the reaction MoO2Br2* → MoO2Br* + Br* on Si-terminated Mo3Si(110) precovered with 20.7 Si per nm², 1.35 nm² cell
functional: rev-vdW-DF2
remark: the surface itself rearranges; the layer rearranges into a lower form than its reference; the layer is metastable; the barrier may be too low, as DFT didn't follow the whole path
d$_{TS}$(Mo-Br), breaking bond: 3.33 Å
ν$_{imag}$ of the transition state (magnitude, slab frozen): 19 cm^-1
net Bader charge of the adsorbate at the transition state: -2.22 e
ZPE correction to the forward barrier: 0.00 eV

the reaction MoBr4* → MoBr3* + Br* on Mo(110) precovered with 10.7 O per nm², 1.12 nm² cell
functional: rev-vdW-DF2
remark: the layer has a lower arrangement that the search missed; the layer rearranges into a higher form than its reference, and a lower one may exist
d$_{TS}$(Mo-Br), breaking bond: 2.77 Å
ν$_{imag}$ of the transition state (magnitude, slab frozen): 26 cm^-1
net Bader charge of the adsorbate at the transition state: -0.40 e
ZPE correction to the forward barrier: -0.01 eV